DFT results

Formula & Case & Method & Remark & Result \\
\hline
the gas-phase oxidative addition Ir(MeCp) + CH3OH → IrH(CH3O)(MeCp) & - & PW6B95-D3(BJ)//ωB97X-D3(BJ) & the same calculation in ωB97M-V missed its lab check on activation energies; strong spin-orbit coupling is left out & enthalpic barrier at 298 K from infinitely separated reactants along the singlet reaction path -67.7 kJ/mol \\
the gas-phase abstraction Ni(acac)2 + CH3 → Ni(CH3C(O)CHC(CH2)O)(acac) + CH4 & acac: acetylacetonate & r2SCAN-D4//ωB97X-D3(BJ) & the same calculation in ωB97M-V missed its lab check on activation energies; a ground state's spin is unsure & enthalpy of activation at 298 K relative to the separated reactants on the quartet path 21.4 kJ/mol \\
protolysis reaction RhCl(CO)₂(g) + CH₃CH(CH₃)OH(g) → Rh(CH₃CH(CH₃)O)(CO)₂(g) + HCl(g) & - & PW6B95-D3(BJ)//ωB97X-D3(BJ) & the same calculation in ωB97M-V missed its lab check on activation energies; the saddle lies below the separated products & enthalpic barrier at 298 K from infinitely separated reactants along the singlet reaction path 28.8 kJ/mol \\
gas-phase protolysis IrCp(CO)2 + CH3OH → Ir(CH3O)(CO)2 + CpH & - & r2SCAN-D4//ωB97X-D3(BJ) & the same calculation in ωB97M-V missed its lab check on activation energies; the saddle lies below the separated products & enthalpic barrier at 298 K from infinitely separated reactants along the singlet reaction path 61.5 kJ/mol \\